{"formula": "Pb2Zn3STe4", "sg": "R3m", "xc": "r2SCAN meta-GGA", "density [g cm⁻³]": 5.885, "avg. NN distance r_NN [Å]": 2.671, "a-axis length [Å]": 4.255, "lattice constant c [Å]": 62.24, "average distance from the Pb site to its 4 nearest neighbors [Å]": 3.155}
{"formula": "TaRh3Co3Al", "sg": "Amm2", "xc": "AM05", "near-Fermi-level density of states (DOS, window half-width ≈ 0.2 eV) [states/eV per atom]": 0.992}
{"formula": "CdSiBr6", "sg": "R-3", "xc": "DFT (PBEsol)", "B_0 [GPa]": 27}
{"formula": "MgPd3", "sg": "Pmmn", "xc": "DFT (PBEsol)", "remark": "doubtful", "real refractive index (589 nm)": 2.629}
{"formula": "Mn3Co4", "sg": "I4/mmm", "xc": "PBEsol+DMFT", "largest local d moment surviving at long times in the paramagnet [μB]": 3.123, "largest unscreened (instantaneous) d-shell local moment [μB]": 3.381}
{"formula": "ilmenite-type LiNbO3", "sg": "R-3", "case": "[1-100] axis strained uniaxially by +0.75%", "xc": "HSE06 hybrid DFT", "remark": "doubtful", "CBM effective mass [mₑ]": 2.17}
{"formula": "Rb2Ag2SnSe4", "sg": "C222", "xc": "HSE06 hybrid DFT", "volume per atom [Å³/atom]": 32.7}
{"formula": "Y4BiS3", "sg": "I4/mmm", "xc": "r2SCAN meta-GGA", "volume per atom [Å³/atom]": 24.0}
{"formula": "IrGe", "sg": "P21/c", "case": "lattice fixed to that of IrSi", "xc": "r2SCAN+D3(BJ)", "near-Fermi-level density of states (DOS, window half-width ≈ 0.2 eV) [states/eV per atom]": 0.110}
{"formula": "Pt6Zn3Al2Ga", "sg": "Cmmm", "xc": "HSE12", "calculated band gap E_g [eV]": 0.00}
{"formula": "Rb3KCu2As2", "sg": "Pm", "case": "lattice fixed to that of Rb3KCu2P2", "xc": "DFT (PBEsol)", "calculated minimum direct energy gap [eV]": 1.083}
{"formula": "Mo2Se3Te", "sg": "R3m", "xc": "rVV10", "a-axis length [Å]": 3.420, "lattice constant c [Å]": 40.01, "density [g cm⁻³]": 6.838, "avg. NN distance r_NN [Å]": 2.606}